Computed values

Formula, Space group, Method, Density of states within about 0.4 eV of the Fermi energy [states/eV per atom]
LaCe2Sn3Bi6, No. 12, HISS, 0.700